Simulation summary

compound, symmetry, system, functional, remark, result, experiment
HfZrSi2, No. 11, -, PBEsol, -, DOS within ~0.4 eV of E_F 0.291 states/eV per atom, -
NiCoHfSi2, No. 12, "Ge dopant on a Si site (next to 3 Co, 1 Ni and 1 Si), substituted fraction x = 1/12", r2SCAN, -, a-axis length 10.37 Å; cell length b 3.707 Å; c lattice constant 7.409 Å; average distance from the dopant site to its 5 nearest neighbors 2.306 Å; atomic volume change ΔΩ/Ω_0 0.673 %, -
Cd2AsCl(11-20), No. 156, film thickness 6.7 Å, PBEsol+D3(BJ), -, ionisation energy 5.25 eV, -
B27 FeB, -, -, PBE, -, net magnetic moment μ 0.60 μ_B/atom, saturation moment per atom 0.56 μB (extrapolated to 0 K)
TiSiC2, P3m1, "Sb substituting for Si (site 1 of 2), 1 in 8", r2SCAN, -, a-axis length 3.225 Å; c lattice constant 10.68 Å; average distance from the dopant site to its 4 nearest neighbors 2.105 Å; atomic volume change ΔΩ/Ω_0 2.656 %, -
α-B, -, "neutral Li in an interstitial position, 48-atom supercell, elemental reference states", r2SCAN, -, ΔE_f 0.72 eV, -
CsNiCl3, P63/mmc, "(11-20) surface, 14.2 Å film", PBEsol, -, electron affinity χ 4.70 eV, -
Sn2GeSi3N8, No. 6, -, PBE0@PBE, -, theoretical band gap 3.85 eV, -
NiPdSi, No. 157, "neutral Si-on-Ni antisite, cell size N_atoms = 27", LDA, -, DOS within ~0.4 eV of E_F 0.267 states/eV per atom, -
MgZn4O5, R-3m, "neutral O vacancy (site 1 of 3), 40-atom cell, from the pure elements", PBEsol+D3(BJ), doubtful: it includes the strain energy of another functional's geometry, ΔE_f 5.43 eV, -
ZnSiN2, No. 156, -, r²SCAN+D3(BJ), -, conduction-band effective mass 0.27 mₑ, -
SnSiTe, -, sheet, PBEsol, -, a-axis length 3.695 Å; geometric thickness (center to center of the outermost atoms) 7.808 Å, -
Sn3Hf3N8, No. 166, "neutral N monovacancy (next to 3 Hf and 1 Sn), 28-atom supercell, elemental reference states", PBEsol, -, ΔE_f 2.28 eV, -
CoVSi, No. 216, -, HSE06, "doubtful: the run may have ended in a false, metastable or unconverged electronic or spin state", theoretical smallest valence-to-conduction band gap at the same k-point 1.934 eV, -
ZnGaScO4(11-20), No. 160, film thickness 6.5 Å, HSE03, -, ionisation energy 7.04 eV, -
BiP(11-20), No. 160, film thickness 12.2 Å, SCAN, doubtful: it includes the strain energy of another functional's geometry, surface energy per unit area 0.48 J m-2, -
AlGaScY2N5, No. 8, -, PBEsol, doubtful: the cell and its end members may not have kept one structure, ΔH_mix relative to Y2Sc2AlN5 (Cm) and Y2Ga2AlN5 (Cm) 24.82 meV/atom, -
Hg2MgLi4Ge, No. 160, "neutral Li monovacancy (next to 3 Ge, 4 Hg, 4 Li and 3 Mg), cell size N_atoms = 32", PBEsol, -, average outward displacement of the defect's nearest neighbors -0.047 Å; largest atomic shift in the host crystal 0.299 Å, -
PbCsI2Br perovskite, No. 123, -, r2SCAN, doubtful: the cell and its end members may not have kept one structure, ΔH_mix relative to CsPbBr3 (Pm-3m) and CsPbI3 (Pm-3m) 2.609 meV/atom, -
Hf2TiNb3N6, P3m1, -, PET-MAD-S 1.6 (machine-learned potential), -, B_0 250 GPa, -
NiCo3Si8, No. 221, "As dopant on a Si site, x_As = 12.5%", PBEsol, -, DOS within ~0.4 eV of E_F 0.254 states/eV per atom, -
CoSc2(101), No. 140, film thickness 6.3 Å, PBE, -, DOS within ~0.2 eV of E_F 1.196 states/eV per atom, -
CaSrC2O6, No. 26, "neutral Ca monovacancy, 40-atom supercell, elemental reference states", WC, -, ΔE_f 9.78 eV, -
Ga3PAs2, P3m1, -, PBEsol, -, a-axis length 3.950 Å; c lattice constant 9.678 Å, -